| crystal | space group | method | remark | energy of mixing from RbVN2 and CsVN2 in the Fd-3m structure [meV/atom] |
|---|---|---|---|---|
| cubic CsRbV$_{2}$N$_{4}$ | F$\bar{4}$3m | vdW-DF3-opt2 | doubtful: the cell and its end members may not have kept one structure | -1.396 |